Computed values

When Al6AsP2Sb3 (P31m) is calculated with r²SCAN, the incompressibility is 67 GPa. We ran PBE on the (100) surface of PdNiSi2 (Pmn21) (5.1 Å film) and found that its work function is 4.36 eV. We ran LDA on a (001)-oriented CdHf2 surface (I4/mmm) (6.9 Å thick layer) (remark: doubtful: it includes the strain energy of another functional's geometry) and found that its specific surface energy is 2.86 J m-2. We ran GLLB-SC on a (001)-oriented GeO4Si surface (P-42_1m) (11.2 Å thick layer) and found that its calculated direct gap Eg,dir is 3.327 eV.